crystal & symmetry & system & theory & remark & result & experiment \\
\hline
Na2CaV4O12 & P4/nbm & - & DFT-PBE & - & volume 15 Å³ per atom & - \\
Ba$_2$LaNbO$_6$ (barium lanthanum niobium oxide) & C2/m, #12 & - & PW91 & - & theoretical smallest direct gap 3.179 eV & - \\
Ge11Si & P1 & neutral Li interstitial, 36-atom cell, Si-rich & LAK & doubtful: it includes the strain energy of another functional's geometry & defect formation energy 0.9 eV & - \\
In$_2$NP & - & (100) surface slab, about 8 Å thick (on the ordered crystal's own axes), with As for the outermost P & DFT (LDA) & - & ionization potential 5.4 eV & - \\
NbTe₄W & - & two-dimensional crystal & DFT-PBE & doubtful & work function 5.0 eV & - \\
ordered Sn$_{0.25}$Si$_{0.25}$Ge$_{0.5}$ & P1, #1 & V$_{\mathrm{Sn}}$ (q = 0) center (site 2 of 3), 24-atom cell, from the pure elements & DFT-PBE & doubtful: the cell, or its vacuum, may be too small for this result & defect formation energy 1.9 eV & - \\
zincite (zinc oxide) & - & - & DFT-PBE & - & theoretical band gap 1.0 eV & band gap 3.2 eV (bulk) \\
indium monosulfide & P6$_3$/mmc, #194 & Sn$_{\mathrm{In}}$ center, 1 in 16 & DFT (LDA) & doubtful: it includes the strain energy of another functional's geometry & substitution energy 1.4 eV & - \\
In$_5$AlAs$_6$ (indium aluminum arsenide) & P1, #1 & In$_{\mathrm{As}}$ (q = 0) center (site 5 of 6), 24-atom cell, from the pure elements & r2SCAN+D3(BJ) & doubtful & defect formation energy 2.4 eV & - \\
Ru2GeSi & P21 & - & DFT-PBE & doubtful: it includes the strain energy of another functional's geometry & energy of formation -0.4 eV per atom & - \\
ordered NiGe$_{0.5}$Si$_{0.5}$ & P2$_1$/m, #11 & (010) facet, 3.4 Å film & PET-OMat-S (machine-learned potential) & - & surface energy 1.3 J/m² & - \\
Zn2GeSiN4 & Pc & neutral Ge-on-Zn antisite (site 2 of 2), 32-atom cell, from the pure elements & PET-OMat-S (machine-learned potential) & - & defect formation energy 2.6 eV & - \\
Ni$_2$CuAl$_3$ intermetallic & Cmmm, #65 & Ni$_{\mathrm{Cu}}$ (q = 0) center, 24-atom cell & LDA (VWN) & - & density of states within about 0.4 eV of the Fermi level 0.330 states/eV per atom & - \\
ordered InAl$_{0.25}$Ga$_{0.75}$O$_3$ & R3, #146 & - & MACE-MPA-0 (machine-learned potential) & - & energy of formation -2.0 eV per atom & - \\
Al$_3$GaB$_2$As$_5$P & Cm, #8 & - & DFT-PBE & - & mean distance from P to its nearest neighbour 2.049 Å; mean distance from As to its nearest neighbour 2.205 Å & - \\
manganosite (manganese(II) oxide) & - & (001) facet, 6.7 Å film & DFT (LDA) & not the ground state & density of states within about 0.2 eV of the Fermi level 0.291 states/eV per atom; spin polarisation near the Fermi level 18.35 %; largest spin moment on one atom 4.779 μB & - \\